DFT results

[DFT (r2SCAN)] AgZnF3 [R-3, #148], V_F (q = 0), under fluorine-rich conditions: formation enthalpy = 4.40 eV
[DFT (r2SCAN)] Cu2CdO4 [I4_1/a, #88], V_Cu (q = 0), under copper-rich conditions: formation enthalpy = 4.59 eV
[DFT (r2SCAN)] chalcopyrite AgGaS2 [I-42d, #122], V_Ga (q = 0), under gallium-rich conditions: formation enthalpy = 4.84 eV
[DFT (r2SCAN)] YSc2Ru [P4/mmm, #123], V_Sc (q = 0), under scandium-rich conditions (remark: ends as Ru on Sc's site beside a vacancy of Ru): formation enthalpy = 2.89 eV
[DFT (r2SCAN)] Bi2GeO5 [Cmc2_1, #36], V_O (q = 0), Wyckoff position 8b (0.1, 0.17, 0.41), in the O-rich limit: formation enthalpy = 3.13 eV
[r²SCAN+U] CoCrO4 [Cmcm], neutral Cr vacancy, Cr-rich: formation enthalpy = 9.11 eV
[DFT (r2SCAN)] In3AlN4 [Cm], neutral N vacancy, site 2a at 0.43 0 0.1, N-rich: formation enthalpy = 0.62 eV
[DFT (r2SCAN)] Ho2RuB6 [Pbam], neutral B vacancy, site 4h at 0.11 0.97 0.5, B-rich: formation enthalpy = 2.77 eV